Computed values

## Zn_Hf defect near the interface between amorphous HfO$_{2}$ and the amorphous InGaZn$_{4}$O$_{7}$ beneath it, 1.0 Å into the amorphous HfO2 from interface 2, at a site bonded to 7 O
HSE results
remark: one site in one model
net spin magnetic moment in charge state 0: 0.00 Bohr magnetons
d$_{min}$ of the Zn atom (bond to O, q = 0): 1.989 angstrom
net atomic charge on the Zn atom from IAO population analysis, charge state 0: 1.52 e

## extra Co atom in amorphous sp²-bonded BN, charge -1, Fermi level at mid-gap, mean over cells' lowest sites
r²SCAN results
remark: not checked against measurements; the glass is a bond-switching model; the guest binds to a flaw of the glass in some cells; the glass settled further in some cells
E$_{sol}$ vs. bulk Co: 0.83 eV
solution energy with a gas-phase Co atom as reference: -3.79 eV

## polar orthorhombic (Pca21) ZrO2 with La on 6.25% of the cation sites and Nb on 6.25% of the cation sites, (001) film at -2% biaxial strain, one quasi-random Zr28La2Nb2O64 cell, uniform polarization reversal with the polar and spacer layers swapping roles
GGA-PBEsol results
remark: not checked against measurements
polarization reversal barrier: 27.1 meV per formula unit
ΔE between final and initial polarization states, E$_{final}$ − E$_{initial}$, with dopants kept on their original sites: -2.8 meV per formula unit
c-axis spontaneous polarization, half the polarization change on switching: 58.0 μC/cm2

## non-crystalline In–Ga–Zn oxide with [In]:[Ga]:[Zn] = 3:1:1, O atom (bonded to 3 In and 1 Zn; 3.68 Å from the defect) at interstitial H (charge +1; as a hydroxyl; nearest metals Ga at 2.4 Å, In at 2.6 Å, Ga at 2.6 Å, In at 2.9 Å and In at 2.9 Å)
LAK on r²SCAN geometries results
remark: such values missed their lab check; a learned potential made the glass
¹⁷O NMR quadrupolar coupling parameter C_Q: 3.54 MHz

## bare Cu(111), band of the antisymmetric N-C stretch of CH3 bonded to N (mixed with the rock of CH3 bonded to N; the higher in wavenumber of 2 such; one mode per cell) at the reacting site after the step SiMe3(NMe2) → SiMe3* + NMe2*, 0.9 nm² cell
GGA-PBEsol results
remark: not checked against measurements; the product may have lower forms
infrared intensity per cell for polarization perpendicular to the surface: 0.0 km/mol

## the gas-phase oxidative addition TaHCp2 + HI → TaH2Cp2I
PW6B95-D3(BJ)//ωB97X-D3(BJ) results
remark: the same calculation in ωB97M-V missed its lab check on transition metals' reaction enthalpies; strong spin-orbit coupling is left out
H(products) − H(reactants) at 298 K: -226.6 kJ mol⁻¹

## Rh in Fm-3m, randomly placed Zr atoms on Rh sites, 2.9 per 100 lattice sites
r²SCAN on PBEsol geometries results
rough proportion of the projected density of states (PDOS) at the Fermi energy due to rhodium: 99 %
rough proportion of the projected density of states (PDOS) at the Fermi energy due to zirconium: 1 %

## cubic boron nitride in F$\bar{4}$3m, substitutional vanadium impurity at the B site, charge 0, spin 1, about Td symmetry, nucleus: B with 4 N at 1.55 to 1.57 Å, 4.44 Å from the atom with the most spin, mean of 12 alike
HSE results
remark: in a test radical the isotropic part was over 25% off the all-electron value
isotropic component of the boron-11 hyperfine interaction: 0.13 MHz
dipolar hyperfine coupling T of ¹¹B (A∥ = a$_{iso}$ + 2T): 0.27 MHz

## ZnF2(110), ligand transfer F* + SnCl4 → Cl* + SnFCl3, which hands Cl to a top Zn atom (originally bonded to 5 F), 1.65 nm² cell
ωB97M-V//r²SCAN+rVV10 results
remark: not checked against measurements
adsorption energy before reaction (negative if bound): -1.33 eV
reaction energy before product desorption, relative to the separated reactants: -1.70 eV
ΔE$_{r}$ between separated reactants and separated products, surface in its lowest-lying structure found: 0.07 eV

## monoclinic zirconium dioxide, Ta–C defect pair (Ta$_{\mathrm{Zr}}$–C$_{\mathrm{O}}$), charge -1, on the O site with 4 Zr at 2.15 to 2.27 Å
r²SCAN results
q$_{Bader}$(O) at 2.3 Å from the defect centre (mean of 2 atoms, lower-valued of 2 distinct sets there): -1.34 e
q$_{Bader}$(O) for one atom 2.3 Å from the defect center (higher of 2 distinct values at this distance): -1.28 e
Bader partial charge q on one oxygen atom lying 2.6 Å from the defect center: -1.28 e
Bader partial charge q on one zirconium atom lying 2.6 Å from the defect center: 2.52 e
Bader partial charge q on one zirconium atom lying 2.7 Å from the defect center: 2.54 e
Bader partial charge q on one oxygen atom lying 2.7 Å from the defect center: -1.34 e

## decomposition of CoH(PF$_{3}$)$_{4}$* to CoH(PF$_{3}$)$_{3}$* + PF$_{3}$* on I-covered Co/Si-terminated CoSi(100) at 3.8 I/nm², 1.56 nm² cell
harmonic transition-state theory on optB88-vdW//rev-vdW-DF2 results
remark: the same calculation in rev-vdW-DF2 missed its lab check on clean surfaces' barriers; the search may have missed a lower arrangement of the layer; may be too fast, as any rise to the separated fragments isn't counted
log10 of the rate constant of the forward reaction in s⁻¹ at 200 °C: -0.8
log10 of the rate constant of the forward reaction in s⁻¹ at 300 °C: 1.5
log10 of the rate constant of the forward reaction in s⁻¹ at 400 °C: 3.1
log10 of the reactive sticking coefficient at 300 °C, neglecting site blocking by the layer: -8.1

## a free-standing (001) film of 6 cation layers cut from polar orthorhombic (Pca21) Hf0.5Zr0.5O2, polar axis c, Hf and Zr in alternate planes, 1×2 cell, with 2 × (OH⁻ added on the positive face and H⁺ added on the negative face), doped with 2 Lu for Hf and 1 O vacancy per 53 Å² cell, dopants in the middle layers
PBEsol on r²SCAN+rVV10 geometries results
remark: not checked against measurements; includes a rearrangement of a face; sensitive to the arrangement of H; its sign can depend on which middle layer the dopants took
vacuum-level step change ΔΔE_vac (doped minus undoped, positive minus negative side of the polarisation): -1.15 eV

## the reaction Al(CH3)2Cl* → Al(CH3)Cl* + CH3* on Al-terminated Al3Ta(110) precovered with 5.7 I per nm², 1.4 nm² cell
r²SCAN+rVV10//rev-vdW-DF2 results
remark: the same calculation in rev-vdW-DF2 missed its lab check on clean surfaces' barriers; the surface itself rearranges; the saddle is mainly another motion than the bond's breaking; the clean surface's value is doubtful; it binds differently on the clean surface
change in apparent activation energy relative to the clean surface, both measured from the gas phase: 0.78 eV

## rearranged form of fluorinated α-Al2O3(1-102), with terminal F and bridging F, after adsorbing 4.9 HF per nm², reaction HF(g) → HF(surface, split or whole), 1.22 nm² cell
rev-vdW-DF2//r²SCAN+rVV10 results
remark: not checked against measurements; a rebuilt layer, which a real surface needn't reach
average reaction energy from zero to this coverage: -1.28 eV
average reaction energy from 3.3 per nm² to this coverage: -0.95 eV

## amorphous In-Ga-Zn oxide (In:Ga:Zn = 4:1:1), O atom (bonded to 2 In and 2 Ga; 2.75 Å from the defect) at an O vacancy holding one H (charge +1; as H on metal; the missing O was bonded to 2 In and 1 Ga; nearest metals Ga at 1.7 Å, In at 2.4 Å, In at 2.6 Å, In at 3.3 Å and In at 3.6 Å)
LAK on r²SCAN geometries results
remark: such values missed their lab check; a learned potential made the glass
¹⁷O NMR quadrupolar coupling parameter C_Q: -1.09 MHz

## m-hafnia, Cu–Sr defect pair (Cu$_{\mathrm{i}}$–Sr$_{\mathrm{Hf}}$), in its lowest form at each charge
r²SCAN results
remark: the supercell may bias an open shell's anisotropy; not checked against measurements
lowest eigenvalue of the elastic dipole tensor in charge state 0 (positive for lattice expansion): 18.8 eV
intermediate eigenvalue of the elastic dipole tensor in charge state 0 (positive for lattice expansion): 23.1 eV
largest principal value of the elastic dipole tensor in charge state 0 (positive for lattice expansion): 34.3 eV